DFT results

amorphous In-Ga-Zn oxide (In:Ga:Zn = 3:2:1), defect-free, quenched sample 3; r2SCAN ΔSCF (remark: such values missed their lab check; a learned potential made the glass); Δ(ΔBE) vs. crystalline In₂O₃ (mean O 1s BE minus mean In 3d BE): 0.11 eV; change in the average O 1s − Ga 2p binding energy difference relative to crystalline β-Ga₂O₃: -0.37 eV; Δ(ΔBE) vs. crystalline ZnO (mean O 1s BE minus mean Zn 2p BE): -0.31 eV
amorphous mixed oxide of indium, gallium and zinc in the atomic proportions 1:2:1, defect-free, melt-quenched sample 5; LAK ΔSCF on r2SCAN geometries (remark: such values missed their lab check; a learned potential made the glass); Δ(ΔBE) vs. crystalline In₂O₃ (mean O 1s BE minus mean In 3d BE): 0.31 eV; change in the average O 1s − Ga 2p binding energy difference relative to crystalline β-Ga₂O₃: -0.17 eV; Δ(ΔBE) vs. crystalline ZnO (mean O 1s BE minus mean Zn 2p BE): -0.28 eV
amorphous mixed oxide of indium, gallium and zinc in the atomic proportions 1:3:2, defect-free, melt-quenched sample 8; LAK ΔSCF on r2SCAN geometries (remark: such values missed their lab check; a learned potential made the glass); Δ(ΔBE) vs. crystalline In₂O₃ (mean O 1s BE minus mean In 3d BE): 0.34 eV; change in the average O 1s − Ga 2p binding energy difference relative to crystalline β-Ga₂O₃: -0.09 eV; Δ(ΔBE) vs. crystalline ZnO (mean O 1s BE minus mean Zn 2p BE): -0.25 eV